Simulation summary

hydrolytic cleavage of the germanium–silicon bond of the SiGe model compound Ge(SiH₃)(OH)₂-SiH₃ facilitated by aqueous NH₃, associative attack at 1 molar etchant, with 3 more water molecules included explicitly
functional: ωB97M-V/SMD//B3LYP-D4
remark: this method missed its lab check; the vibrations don't confirm a saddle
E_el(TS2, Ge–Si cleavage) − E_el(separated reactants): 43.7 kJ mol⁻¹

monoclinic hafnium dioxide (space group P2₁/c, no. 14), Hf-site As, charge 0, spin 1/2, about C1 symmetry, nucleus: O with 1 As at 1.80 Å and 2 Hf at 2.16 to 2.21 Å, 1.8 Å from the atom with the most spin
functional: r2SCAN on HSE06 geometries
remark: this charge is never the stable one
quadrupolar coupling constant χ of oxygen-17: -6.97 MHz
∫(ρ↑ − ρ↓) dV over the atom's Voronoi cell: 0.093 electrons

SrTiO₃ (perovskite, 4 f.u.) with 1 La-for-Sr and 1 Na-for-Sr substitutions, lowest arrangement found, stress-free, space group Amm2, pseudocubic axes a ≤ b ≤ c
functional: DFT-LDA
remark: not checked against measurements
length of lattice vector a: 3.817 Å
lattice constant b: 3.832 Å
lattice parameter c: 3.860 Å
unit-cell volume per formula unit (V/Z): 56.46 Å³
average inter-octahedral bond angle at the shared anions: 165.2 degrees

gas-phase ion-pair formation e⁻ + ZnMe(O2CH) → Zn(O2CH)⁻ (rearranged) + CH3⁺ + e⁻
functional: CCSD(T)//ωB97X-D3(BJ)
remark: not checked against measurements
thermochemical threshold at 0 K: 11.12 eV

Sb-doped Ge (Fd-3m, 2.0×10²⁰ cm⁻³, 0.463 at.% substitutional Sb), periodically repeated neutral dopants, lattice constants fixed at the undoped r2SCAN values, no SOC, L-point conduction band edge
functional: TASK on r2SCAN geometries
remark: the same calculation in HSE06 missed its lab check
shift of the absorption onset to higher energy on filling the rigid bands of the undoped host with as many electrons: 0.299 eV
optical effective mass of the undoped host in the rigid-band approximation at the same electron concentration: 0.140 m_e
unscreened Drude plasma frequency of the pure host with equivalent rigid-band electron doping: 1.41 eV

F_O in a-Ga₂O₃, O site, originally CN = 3 with r(O–Ga) = 1.85, 1.85, 1.96 Å
functional: HSE06 (relaxed in HSE06)
remark: a learned potential made the glass; not checked against measurements; one site in one model; the ion has left its site, so it's more like an interstitial near a neutral vacancy
transition level ε(1+/1-) measured down from the CBM: 0.10 eV

amorphous Si₂N₂O (1.7 NH₂/nm², 3.4 OH/nm², 3.4 NH/nm²), reaction O-H* + SiH3Me → O-SiH2Me* + H2 (SiH3Me = methylsilane), 1.18 nm² periodic slab model
functional: rev-vdW-DF2//r2SCAN+rVV10
remark: not checked against measurements; its edge-sharing tetrahedra may be unusually reactive; one patch of a glass that a learned potential made; the gaseous product is hardly bound there; the slab has a lower form
ΔE_rxn (separated reactants → adsorbed products): -0.99 eV

bare anatase TiO₂(101) slab, ordered monolayer of the carboxylic acid C13H10O2 (R-COOH → RCOO* + H*, R = biphenyl-4-yl, H* on a surface anion), Γ = 5.17 molecules nm⁻², 2/cell
functional: rev-vdW-DF2
remark: this kind of calculation missed its lab check; protons moved, so the layer isn't quite the equation's product
monolayer thickness (top atom of the uncoated surface to top atom of the molecules, excluding H): 10.5 Å

amorphous Ga-Zn oxide (Ga:Zn = 1:5), Zn atom (bonded to 4 O; 3.73 Å from the defect) at an O vacancy (charge 0; the missing O was bonded to 4 Zn; nearest metals Zn at 1.5 Å, Zn at 1.6 Å, Zn at 2.3 Å, Zn at 2.4 Å and Zn at 3.6 Å)
functional: r2SCAN meta-GGA
remark: such values missed their lab check; a learned potential made the glass
C_Q(⁶⁷Zn): 16.4 MHz
quadrupolar asymmetry parameter η_Q: 0.85

AlClF₂ on the Al-terminated (100) surface of RuAl
functional: rev-vdW-DF2
remark: this method missed its lab check
chemisorption or physisorption energy (negative if bound): -2.78 eV
formation energy w.r.t. Al(s) + HCl(g) + HF(g) + H₂(g): -6.27 eV

Ta(NH₂)(HI)I adsorbed on (10-11)-oriented ε-TaN terminated by nitrogen atoms
functional: r2SCAN+rVV10//rev-vdW-DF2
remark: the same calculation in rev-vdW-DF2 missed its lab check; some starts fell apart, so it may be short-lived
formation energy w.r.t. Ta(s) + HI(g) + NH₃(g) + H₂(g): -4.22 eV

clean TiN(100), reaction RuCp2 → C10H9Ru* + H* (by C-H scission, on the surface's metal atoms; RuCp2 = bis(cyclopentadienyl)ruthenium) at a full inhibitor layer of 3-hexyne (bound by hexyne → C6H9* + ½ H2; 2.8 per nm²), 1.78 nm² supercell, gas pressure 10 Pa
functional: transition-state theory on r2SCAN+rVV10
remark: not checked against measurements; a higher saddle may lie on the way; an unconfirmed saddle; its electronic state is in doubt; with estimated vibrations
activation energy for reaction out of the adsorbed state from the Arrhenius equation at 250 °C: 2.73 eV
log10 of the prefactor of the reaction from the adsorbed state in s⁻¹ at 250 °C: 12.8
log10 of the surface reaction rate constant relative to the adsorbed state, k in s⁻¹, T = 250 °C: -13.6